HSE gives the orthorhombic SrAg₂GaSn(010) surface (Imm2, No. 44) (film 9.0 angstroms in thickness) (remark: doubtful: it includes the strain energy of another functional's geometry) a surface energy of 0.8 J/m². DFT-LDA gives tetragonal MgCoNi₂N (P4/mmm, No. 123) a net moment of 0.3 μB per atom.